Calculated properties

We ran DFT-PBEsol on triclinic NaLiCu2O4 (P-1, no. 2) and found that its cell volume per atom is 10 A^3/atom. We ran DFT-r2SCAN on cubic UO2(SO4) (I-43d, no. 220) (remark: without LO-TO splitting) and found that its ω_max(Γ) is 1157 1/cm.